Computed values

Calculations on Bi3 O16 V4 Y1 (C222) with DFT-r2SCAN yield a bulk modulus of 128 GPa.

Calculations on Sm3Ga5O12 (Ia-3d) with DFT-r2SCAN yield a bulk modulus of 174 GPa. As measured, it has a bulk modulus of 169.27 GPa (garnet, cubic, 293 K, adiabatic, from single-crystal elastic constants, ultrasonic pulse).

With r2SCAN+U, we obtain for Cr1 O3 Ti1 (P1) a bulk modulus of 214 GPa.

With DFT-r2SCAN, we obtain for Au6 Ba1 Si1 (R$\bar{3}$m) a bulk modulus of 92 GPa.

Calculations on Sn1 Te1 (Pm$\bar{3}$m) with r2SCAN+rVV10 yield a bulk modulus of 46 GPa. In the lab, Sn1 Te1 (NaCl type, Fm-3m) shows a bulk modulus of 42 GPa (mean cation polyhedral modulus, equals crystal's by symmetry).

Calculations on Ca2AuSn2 (C2/m) with DFT-r2SCAN yield a bulk modulus of 55 GPa.

Calculations on Fe7 N2 Pt1 (Fm$\bar{3}$m) with DFT-r2SCAN yield a bulk modulus of 210 GPa.

With r2SCAN+U, we obtain for Zn2Mn9O13 (P-1) a bulk modulus of 118 GPa.

Calculations on Ir4 P1 Si1 (P4/mmm) with DFT-r2SCAN yield a bulk modulus of 289 GPa.

Calculations on Mn1 Pd2 Sc1 (Fm$\bar{3}$m) with DFT-r2SCAN yield a bulk modulus of 128 GPa.

With r2SCAN+U, we obtain for Cr2 Ir1 Mn1 O8 (Cmmm) a bulk modulus of 237 GPa.

With DFT-r2SCAN, we obtain for Cu1 K2 N6 O12 Pb1 (Fmmm) a bulk modulus of 35 GPa.

Calculations on Pd3 Te2 (Cmcm) with DFT-r2SCAN yield a bulk modulus of 115 GPa.

Calculations on Ag2 F8 Mg1 (P2$_{1}$/c) with DFT-r2SCAN yield a bulk modulus of 33 GPa.

With DFT-r2SCAN, we obtain for Ru2 Ti3 W1 (P4/mmm) a bulk modulus of 220 GPa.

Calculations on BaGdCo2O5 (P4/mmm) with r2SCAN+U yield a bulk modulus of 141 GPa.